DFT results

| crystal | system | functional | remark | result |
|---|---|---|---|---|
| elementary step SiH3OC(CH3)(CHC(CH3)(O))(ads) → acac(ads) + SiH3(ads) on the Ru(10-15) surface | acac: acetylacetonate | harmonic transition-state theory on RPBE//rev-vdW-DF2 | it probably has a faster way to split; only an estimate, as no saddle converged; a reactant or product has no intact minimum | common logarithm of the rate constant of the back reaction in s⁻¹ per site, at 300 °C and unit coverages -13.9 |
| the reaction SiClCH3* → CH3* + SiCl* on Si-terminated tetragonal MoSi2(112) | - | harmonic transition-state theory on r²SCAN+rVV10//rev-vdW-DF2 | the same calculation in rev-vdW-DF2 missed its lab check on barriers; the surface itself rearranges | common logarithm of the rate constant of the back reaction in s⁻¹ per site, at 300 °C and unit coverages -0.3 |
| H2(ads) → 2 H(ads) on Mo(321) covered with 5.4 SiCl nm⁻² | supercell area of 1.11 nm² | harmonic transition-state theory on optB88-vdW//rev-vdW-DF2 | the same calculation in rev-vdW-DF2 missed its lab check on clean surfaces' barriers; an adsorbed state may be short-lived; the layer is metastable | common logarithm of the rate constant of the back reaction in s⁻¹ per site, at 300 °C and unit coverages 5.5 |
| dissociation of adsorbed SiH3OC(CH3)(CHC(CH3)(O)) into adsorbed acetylacetonate (acac) and adsorbed SiH3 on the Ni/Si-terminated (111) surface of NiSi | acac: acetylacetonate | harmonic transition-state theory on optB88-vdW//rev-vdW-DF2 | the same calculation in rev-vdW-DF2 missed its lab check on barriers | common logarithm of the rate constant of the back reaction in s⁻¹ per site, at 300 °C and unit coverages 1.8; log10 γ at 300 °C, γ = reaction probability per gas-surface collision 0.0 |
| surface reaction AlH2F* → AlHF* + H* on the Al-terminated γ-TiAl(110) surface | - | harmonic transition-state theory on rev-vdW-DF2 | this method missed its lab check on barriers | common logarithm of the rate constant of the back reaction in s⁻¹ per site, at 300 °C and unit coverages 9.0; log10 γ at 300 °C, γ = reaction probability per gas-surface collision 0.0 |
| elementary step CH3O* + * → CH3* + O* on NbSi2(10-12) with Si termination | - | harmonic transition-state theory on r²SCAN+rVV10//rev-vdW-DF2 | the same calculation in rev-vdW-DF2 missed its lab check on barriers; the surface itself rearranges; a structure isn't fully relaxed | common logarithm of the rate constant of the back reaction in s⁻¹ per site, at 300 °C and unit coverages -10.4 |
| the reaction AlH(CH3)2F* → Al(CH3)2F* + H* on Al-terminated RuAl(100) precovered with 13.0 F per nm² | 1.07 nm² cell | harmonic transition-state theory on r²SCAN+rVV10//rev-vdW-DF2 | the same calculation in rev-vdW-DF2 missed its lab check on clean surfaces' barriers; the layer rearranges into a higher form than its reference, and a lower one may exist; an adsorbed state may be short-lived; the surface itself rearranges; no saddle, and the path may rise further | common logarithm of the rate constant of the back reaction in s⁻¹ per site, at 300 °C and unit coverages 8.3 |
| *RhH(PF3)3 → *Rh(PF3)3 + *H over Rh(111) | - | harmonic transition-state theory on rev-vdW-DF2 | this method missed its lab check on barriers; a bond is so stretched that an adsorbate may be little more than its pieces | common logarithm of the rate constant of the back reaction in s⁻¹ per site, at 300 °C and unit coverages 10.2 |
| SiF2N(CH3)2* → SiFN(CH3)2* + F* on the Si-terminated tetragonal WSi2(112) surface | - | harmonic transition-state theory on r²SCAN+rVV10//rev-vdW-DF2 | the same calculation in rev-vdW-DF2 missed its lab check on barriers; a lower minimum than the products' lies just after the saddle | common logarithm of the rate constant of the back reaction in s⁻¹ per site, at 300 °C and unit coverages 9.1 |
| C2H6* dissociation to 2 CH3* on the Co/Si termination of CoSi(100) | - | harmonic transition-state theory on RPBE//rev-vdW-DF2 | - | common logarithm of the rate constant of the back reaction in s⁻¹ per site, at 300 °C and unit coverages -6.0; log10 γ at 300 °C, γ = reaction probability per gas-surface collision -24.7 |
| reaction Ti(CH3)2Cp2* → Ti(CH3)2(Cp)* + (Cp)* on Si-terminated C54-TiSi2(111) | - | harmonic transition-state theory on RPBE//rev-vdW-DF2 | the surface itself rearranges; a much lower path may exist; DFT didn't follow the whole path | common logarithm of the rate constant of the back reaction in s⁻¹ per site, at 300 °C and unit coverages 3.2 |
| elementary step CH3CH2OH* + Cl* → CH3CH2O* + HCl* on Cu(111) | - | harmonic transition-state theory on rev-vdW-DF2 | this method missed its lab check on barriers | common logarithm of the rate constant of the back reaction in s⁻¹ per site, at 300 °C and unit coverages 11.2 |